Calculated properties

Within rev-vdW-DF2, Al(N(CH3)2)2(acac) adsorbed on Al/Cu-terminated θ-CuAl2(101) (acac: acetylacetonate) (remark: this method missed its lab check on binding energies) is found to have an adsorption free energy in the harmonic approximation at 200 °C and 10 Pa of -0.51 eV, an adsorption free energy in the harmonic approximation at 300 °C and 10 Pa of -0.18 eV and an adsorption free energy in the harmonic approximation at 400 °C and 10 Pa of 0.14 eV.

dmbd adsorbed on Al/Ru-terminated RuAl(110) (dmbd: 2,3-dimethylbutadiene) was studied in RPBE//rev-vdW-DF2 (remark: the same calculation in rev-vdW-DF2 missed its lab check on binding energies), where its adsorption free energy in the harmonic approximation at 200 °C and 10 Pa equals 0.64 eV, its adsorption free energy in the harmonic approximation at 300 °C and 10 Pa equals 0.92 eV and its adsorption free energy in the harmonic approximation at 400 °C and 10 Pa equals 1.21 eV.

Al(C2H5)2Cl on Al/Ni-terminated NiAl(110) was studied in optB88-vdW//rev-vdW-DF2 (remark: the same calculation in rev-vdW-DF2 missed its lab check on binding energies), where its adsorption free energy in the harmonic approximation at 200 °C and 10 Pa equals -0.10 eV and its adsorption free energy in the harmonic approximation at 300 °C and 10 Pa equals 0.17 eV.

ring-closed CH(SiI3)CHCHCHCH adsorbed on the silicon-terminated (110) face of Mo5Si3 was studied in optB88-vdW//rev-vdW-DF2 (remark: the same calculation in rev-vdW-DF2 missed its lab check on binding energies; some starts fell apart, so it may be short-lived), where its adsorption free energy in the harmonic approximation at 200 °C and 10 Pa equals -0.27 eV, its adsorption free energy in the harmonic approximation at 300 °C and 10 Pa equals 0.06 eV and its adsorption free energy in the harmonic approximation at 400 °C and 10 Pa equals 0.39 eV.

Within rev-vdW-DF2, the SiBr3N(CH3)2 adsorbate on the Si termination of HfSi(210) (axis convention b < c < a) (remark: this method missed its lab check on binding energies) is found to have an adsorption free energy in the harmonic approximation at 200 °C and 10 Pa of 0.28 eV, an adsorption free energy in the harmonic approximation at 300 °C and 10 Pa of 0.55 eV and an adsorption free energy in the harmonic approximation at 400 °C and 10 Pa of 0.83 eV.

Al(CH3)I2 adsorbed on Al/Cu-terminated η2-CuAl(001) (axes b < c < a) was studied in r2SCAN+rVV10//rev-vdW-DF2 (remark: the same calculation in rev-vdW-DF2 missed its lab check on binding energies), where its adsorption free energy in the harmonic approximation at 200 °C and 10 Pa equals -1.01 eV, its adsorption free energy in the harmonic approximation at 300 °C and 10 Pa equals -0.73 eV and its adsorption free energy in the harmonic approximation at 400 °C and 10 Pa equals -0.46 eV.

AlClI2 on Al-terminated D0₂₃-ZrAl3(110) was studied in r2SCAN+rVV10//rev-vdW-DF2 (remark: the same calculation in rev-vdW-DF2 missed its lab check on binding energies; some starts fell apart, so it may be short-lived), where its adsorption free energy in the harmonic approximation at 200 °C and 10 Pa equals -1.25 eV, its adsorption free energy in the harmonic approximation at 300 °C and 10 Pa equals -0.98 eV and its adsorption free energy in the harmonic approximation at 400 °C and 10 Pa equals -0.71 eV.

Within r2SCAN+rVV10//rev-vdW-DF2, Al(acac)(CH3)2 adsorbed on Al-terminated Ni2Al3(10-11) (acac: acetylacetonate) (remark: the same calculation in rev-vdW-DF2 missed its lab check on binding energies) is found to have an adsorption free energy in the harmonic approximation at 200 °C and 10 Pa of -1.36 eV, an adsorption free energy in the harmonic approximation at 300 °C and 10 Pa of -1.03 eV and an adsorption free energy in the harmonic approximation at 400 °C and 10 Pa of -0.70 eV.